Task: estimate the PBEsol result for CaAu₂ (Imma).
Answer: lowest q = 0 optical phonon frequency ν_opt (minus sign if imaginary) 41.84 cm⁻¹